We ran r2SCAN+rVV10 on a lone Cu ad-atom on Ag(110) and found that its minimum adatom–Ag distance in the ground-state adsorption geometry is 2.48 Å, its adatom height at the lowest-energy site, relative to the outermost atom of the clean surface is 0.98 Å, its Bader charge at the most stable site is 0.04 e and its unsigned Hirshfeld spin moment of the adatom in its ground-state adsorption site is 0.00 μ_B.